PBE0 predicts that Hg2Zn2Se3Te in C2 has a volume of 27.4 Å^3/atom.
r²SCAN predicts that Co2Al2Si in P-3m1 (+2% uniaxial strain along [0001]) has a volume of 12.8 Å^3/atom.
PET-MAD-S 1.6 (machine-learned potential) gives dihafnium silicide in I4/mcm (ε_[110] = -2%, uniaxial) a volume of 18.4 Å^3/atom.
HSE06 gives InAl3O6 in Cm a volume of 10.5 Å^3/atom.